Calculations on Zn2CdMgSe3S [No. 8] with DFT (LDA) (remark: doubtful: it includes the strain energy of another functional's geometry) yield a ΔH_mix relative to MgCdZn2S4 (R3m) and MgCdZn2Se4 (R3m) of -3.561 meV/atom.